compound; space group; functional; remark; volume [Å³/atom]
Sr3Au2Sn3Pb; Cm, No. 8; DFT-r2SCAN; doubtful: this method may have relaxed the cell to another structure than the given one; 29.7
TiFe2Co5; I4/mmm, No. 139; DFT-PBEsol; -; 11.2
CoPd2; C2/m, No. 12; PET-OMat-S (machine-learned potential); -; 14.0
LuOBiS2; P4/nmm, No. 129; SevenNet-0+D3(BJ) (machine-learned potential); -; 20.5
IrPd2Te6; P-31m, No. 162; DFT-PBEsol; -; 23.9
LiCu3; R-3m, No. 166; SevenNet-l3i5 (machine-learned potential); -; 11.9
Cs2PdTeSe; Pmc2_1, No. 26; DFT-PBEsol; -; 33.9
CsAlTe2; I4/mcm, No. 140; DFT-HSE06; -; 38.2
MnFeAl; P4/nmm; PET-OMat-S (machine-learned potential); -; 11.8
SrTaNO2; Ima2; DFT-r2SCAN; -; 13.2
HgIn4P4S; R3m, No. 160; DFT-HSE06; -; 25.8
Nb3Mo3Pt2; R32, No. 155; DFT-PBEsol; -; 16.0